First-principles data

crystal  space group  system  theory  remark  CBM effective mass [mₑ]
monoclinic Sn4SSe7  C2  in the unit cell of Ge4SSe7  PBE  -  0.19
monoclinic NaP2BiSe6  P21  (001) biaxial strain, ε = +0.5%  PBE  -  1.13
monoclinic lithium carbonate (Li2CO3)  C2/m  -  PBE  -  1.68
trigonal Mo2Se3Te  P3m1  -  GLLB-SC  -  0.52
monoclinic Al8Se7S  Cm  in the unit cell of Ga8Se7S  PBE+D3(BJ)  doubtful  0.60
orthorhombic Ge2SnSiO8  Immm  (010) biaxial strain, ε = -2.4%  PBEsol  -  0.29
trigonal ScGe2SbSe5  P3m1  -  LDA  -  0.60
rhombohedral gallium(II) sulfide (GaS)  R3m  -  PBE+D3(BJ)  -  0.43